DFT results

Q: What does PBEsol give for substitutional Sb on the Si sublattice at the Σ5 (210)/[001] STGB in fluorite NiSi₂ (1 solute atom per 1.30 nm²) (remark: not checked against measurements)?
A: The E_seg,min (from a substitutional site in bulk NiSi₂, negative if bound) is -1.40 eV.